amorphous InGaZnO₄ generated with a cooling rate of 270 K/ps, O atom (neighbours Ga at 1.81 Å (which has 4 O), Ga at 1.88 Å (5 O), Zn at 1.97 Å (5 O)), defect-free, quenched sample 4, 1 eV broadening, energy scale calibrated to ZnO's measured peak
functional: r²SCAN with half a core hole
remark: such values missed their lab check; a learned potential made the glass
onset of the O K-edge absorption (where the cross-section reaches 0.25 Mb): 533.04 eV
centroid of the O K-edge absorption (over 528 to 548 eV): 539.07 eV
peak energy of the O K-edge absorption (1st of 4 peaks): 535.9 eV
peak energy of the O K-edge absorption (2nd of 4 peaks): 539.6 eV
peak energy of the O K-edge absorption (3rd of 4 peaks): 541.3 eV
peak energy of the O K-edge absorption (4th of 4 peaks): 545.7 eV

alpha-cristobalite SiO₂ (101) surface carrying 4.9 × 10¹⁴ single silanols/cm², gain peak (mostly the O-H stretch of hydrogen-bonded OH bonded to Si; the lower in wavenumber of 2 such) in the infrared difference spectrum (after less before, reacting groups only, field normal to the surface, 20 cm-1 line width) of the step O-H* + HfCp(NMe2)3 → O-Hf(C5H5)(NMe2)2* + HNMe2, 1.6 nm² cell
functional: r²SCAN+rVV10
remark: such values missed their lab check in r2SCAN+rVV10; the product may have lower forms
harmonic wavenumber: 2596 cm-1